DFT results

With Stillinger-Weber (force field), we obtain for Hg4SSe2Te (space group R3m) a volume of 28.6 A^3/atom. Calculations on In3S (space group R-3m) with DFT-HSE06 (remark: doubtful: it includes the strain energy of another functional's geometry) yield a formation enthalpy of -0.20 eV atom⁻¹.